Calculated properties

Ti2Al(010) surface (Pnma, #62), 9.0 Å slab by HSE06 (remark: doubtful: it includes the strain energy of another functional's geometry) -> γ_surf 2.19 J m⁻²
Ti3Cu2Al4(010) surface (C2/m, #12), 4.2 Å slab by HSE06 (remark: doubtful: it includes the strain energy of another functional's geometry) -> γ_surf 1.70 J m⁻²
RhCu4Zn5(110) surface (P4/mmm, #123), 8.3 Å slab by HSE06 (remark: doubtful: it includes the strain energy of another functional's geometry) -> γ_surf 1.28 J m⁻²
SrBiAs(001) surface (Cmcm, #63), 8.7 Å slab by PBEsol (remark: doubtful: the cells may differ in a second way, such as a distortion that only some of them made, so their differences needn't come from the stated change) -> γ_surf 0.42 J m⁻²